Calculated properties

compound  symmetry  case  functional  r2SCAN-calculated energy of nondissociative adsorption of NH<sub>3</sub> [eV]
Co<sub>2</sub>TiGa  Fm-3m  (1 1 0) surface  DFT-r2SCAN  -1.14